r²SCAN+rVV10 predicts that single-layer MoS2 after substitution of 2.9 S/nm² by F (lateral cell area of 1.40 nm²) (remark: from a provisional projection) has an avg. ICOHP (Mo–S back bonds, intact), before modification, surface Mo binding 1 added F of -3.46 eV and a post-modification mean ICOHP of surviving back bonds to S at surface Mo bonded to 1 added F of -3.51 eV.